* nitrogen vacancy near the Si4O5N2/Si(001) interface, at a depth of 1.9 Å in amorphous Si4O5N2 from interface 2, 3-fold coordinated by Si: HSE (remark: one site in one model; the defect moves or rebonds away from this site) integrated spin density in charge state +1 0.00 Bohr magnetons, shortest Si-Si distance across the vacancy in charge state +1 2.93 angstrom
* amorphous mixed oxide of indium, gallium and zinc in the atomic proportions 5:1:6, O atom (bonded to 1 In, 1 Ga and 2 Zn; 2.82 Å from the defect) at an O vacancy (charge 0; the missing O was bonded to 1 In, 1 Ga and 1 Zn; nearest metals Zn at 1.5 Å, Ga at 1.7 Å, In at 2.7 Å, Zn at 3.2 Å and Zn at 3.4 Å): LAK on r2SCAN geometries (remark: such values missed their lab check; a learned potential made the glass; it may ionize in a larger cell) NQCC C_Q for ¹⁷O 2.40 MHz
* InGaZnO4 with an amorphous structure, O atom (bonded to 2 Ga and 2 Zn; 3.02 Å from the defect) at an O vacancy (charge +2; the missing O was bonded to 1 In, 2 Ga and 1 Zn; nearest metals In at 2.3 Å, Zn at 2.3 Å, Ga at 2.4 Å, Ga at 2.7 Å and Ga at 2.9 Å): r²SCAN (remark: such values missed their lab check; a learned potential made the glass; includes a lasting rearrangement of the glass) NQCC C_Q for ¹⁷O -2.18 MHz, EFG asymmetry parameter η 0.73
* reaction SiH2I* → SiHI* + H* on Si-terminated ZrSi2(021) (axes c < a < b): harmonic transition-state theory on r2SCAN+rVV10//rev-vdW-DF2 (remark: the same calculation in rev-vdW-DF2 missed its lab check on barriers) 200 °C forward rate constant, log10(k/s⁻¹) 7.5, 300 °C forward rate constant, log10(k/s⁻¹) 8.4, 400 °C forward rate constant, log10(k/s⁻¹) 9.1, 300 °C reverse rate constant per site at unit coverages, log10(k/s⁻¹) 4.2
* Ge–Ge bond scission by HF2⁻ in water for the germanium model cluster Ge(GeH3)2F–GeH3, 3 additional explicit waters, etchant concentration 1 mol/L, direct mechanism with no adduct formation, alternative to the lowest-energy path located: ωB97M-V/C-PCM//B3LYP-D4 (remark: this method missed its lab check; ωB97M-V's barriers for Ge and SiGe are far above those from measured etch rates) largest free energy barrier at 25 °C measured from the reactants or any preceding minimum 145.8 kJ mol⁻¹
* Si(111) terminated by one H atom per outermost Si atom, reaction Si-H* + MoO2Cl2 → Si-MoO2Cl* + HCl (ligand exchange on a hydrogen-ended surface), cell cross-section 1.15 nm² parallel to the surface: r2SCAN+rVV10 (remark: not checked against measurements) energy barrier measured from the adsorbed state 1.45 eV, energy of the transition state above the separated reactants 1.16 eV, reverse barrier from the adsorbed products 0.72 eV, overall energy barrier including desorption (largest rise from any state to a later one) 1.45 eV
* O dangling bond (backed by one Si) near the interface of SiO2 on Si(001), 3.8 Å into the amorphous SiO2 from interface 1, total charge 0, reaction: O-H + H′2 → O-H′ + HH′: r2SCAN+rVV10 (remark: one path at one site in one model; the reactants have a lower arrangement; the same calculation in HSE06 missed its lab check) initial-state energy EIS referenced to the isolated neutral passivated dangling bond and H2(g) -0.02 eV
* surface reaction between MoCl4* and AlH3* giving AlH3Cl* and MoCl3* on molybdenum (110): optB88-vdW//rev-vdW-DF2 (remark: this method puts whole depositions too far uphill; a bond is so stretched that an adsorbate may be little more than its pieces) ΔrE for separately adsorbed species 0.74 eV